Computed values

W_Al (4-fold site) in brownmillerite Ca2Al2O5 (1 in 8) was studied in PBEsol (remark: doubtful: two programs disagree under PBEsol), where its largest atomic spin magnetic moment equals 0.357 μB.
V2NiSi2 in C2/m was studied in HSE06 (remark: doubtful: it relaxed to a cell whose proportions differ from the given one's by over 8%), where its density of electronic states g(E) within roughly 0.4 eV on either side of the Fermi level equals 0.315 states/eV per atom.
A freestanding sheet of monoclinic TiSn3S8 in P2/m, No. 10 (2 layers) was studied in r2SCAN, where its theoretical direct band gap equals 1.225 eV.
The (110) surface plane of tetragonal TiTa2NbC4 in P4/mmm, No. 123 (6.6 Å film) was studied in r2SCAN+SOC, where its E_vac − EF equals 3.5 eV.
Neutral C_i in tetragonal HfTiC2 in P4/nmm, No. 129 (32-atom cell, from the pure elements) was studied in r2SCAN, where its defect formation energy equals 3.1 eV.
monoclinic Bi3SbS2Se2Te2 in Pm, No. 6 was studied in r2SCAN-L (remark: doubtful: it includes the strain energy of another functional's geometry), where its mixing energy relative to Sb2SSeTe and Bi2SSeTe in the P21/m structure equals 9.948 meV per atom.
The (10-10) surface plane of rhombohedral Cs4BeP2 in R-3m, No. 166 (8.6 Å film) was studied in PBEsol, where its E_surf equals 0.3 J/m^2.
tetragonal Hf5CuZn4 in P4/mmm, No. 123 was studied in MACE-MPA-0 (machine-learned potential), where its mean atomic volume equals 18 A^3/atom.
cubic NbRu2Li in Fm-3m, No. 225 was studied in r2SCAN, where its mean atomic volume equals 14 A^3/atom.
Within TM, P_Se (site 1 of 5) in monoclinic Ta2W3S5Se5 in Cm, No. 8 (1 in 15) is found to have a density of electronic states g(E) within roughly 0.4 eV on either side of the Fermi level of 0.325 states/eV per atom.
Neutral La_i in monoclinic Na2LaYSe4 in P2/m, No. 10 (32-atom cell) was studied in r2SCAN+D3(BJ)-ATM (remark: doubtful: the moment doesn't fit the electron count, so bands are partly filled on this k-mesh), where its net magnetic moment of the simulation cell (spin only) equals 0.642 μB and its largest atomic spin magnetic moment equals 0.059 μB.
monoclinic YSc2H3I6 in Cm, No. 8 was studied in mBEEF, where its hole effective mass (harmonic mean over directions) equals 1.403 m_e.
Within r2SCAN, the (110) surface plane of tetragonal Fe4Pt3Ni in P4/mmm, No. 123 (9.4 Å film) is found to have a density of electronic states g(E) within roughly 0.2 eV on either side of the Fermi level of 0.733 states/eV per atom, a spin polarization near EF of -56.29 % and a largest atomic spin magnetic moment of 3.406 μB.
A neutral Sn vacancy in Hf5AlSn2 in C2/c (32-atom cell) was studied in MS-PBEl, where its density of electronic states g(E) within roughly 0.4 eV on either side of the Fermi level equals 0.877 states/eV per atom.
Y3NiIn5 in P-62m was studied in r2SCAN, where its E_f equals -0.6 eV/atom.
Within HSE06, the (110) surface plane of cubic TaW2Mo in Fm-3m, No. 225 (6.7 Å film) is found to have a density of electronic states g(E) within roughly 0.2 eV on either side of the Fermi level of 0.770 states/eV per atom.
Within HSE06, the (11-20) surface of delafossite CuAlO2 in R-3m (5.7 Å film) is found to have an ionization potential of 5.4 eV.
orthorhombic CdZnSe2 in Pmn2_1, No. 31 was studied in mTASK, where its hole effective mass (harmonic mean over directions) equals 0.339 m_e.
Within PBEsol, Al_Sn (next to 2 S and 4 Se) in monoclinic ZrSn3S4Se4 in Cm, No. 8 (1 in 6) is found to have a ΔE_sub of -0.7 eV.
Within vdW-DF-cx, cubic RuO2 in Pa-3, No. 205 is found to have a density of electronic states g(E) within roughly 0.4 eV on either side of the Fermi level of 0.543 states/eV per atom.
Ni3PdPt4Bi8 in P-3m1 was studied in r2SCAN, where its mean atomic volume equals 22 A^3/atom.
Within PBEsol+DMFT, monoclinic Y2Ru4BCP2 in C2/m, No. 12 is found to have a largest paramagnetic-state d-shell local moment at long times of 0.076 μB, a highest instantaneous on-site magnetic moment of the d electrons of 1.501 μB and a QP mass enhancement of 1.097.
A freestanding sheet of trigonal HfSn2S6 in P-31m, No. 162 (1 layer) was studied in r2SCAN+D3(BJ), where its E_f equals -0.9 eV/atom.
Within SCAN, Tl2HfBr2I4 in C2/m is found to have an effective mass of electrons of 1.18 m_e.